Calculated properties

Within ωB97M-V/SMD//B3LYP-D4, the fourth intermediate in the aqueous cleavage of the Ta-O bond of TaO(OH)2-OTaO(OH)2 (a cluster model of Ta2O5) by H2O2 (keeping its O-O bond) (3 further explicit waters, etchant at 1 mol/L, a path on which the metal first binds the new group; at this point: with the bond whole and a new group other than water on the metal) is found to have a Ta–O(leaving group) Wiberg bond index of 0.45, an IAO atomic charge at the Ta centre of 1.97 e and an IAO charge on the leaving O of -0.81 e.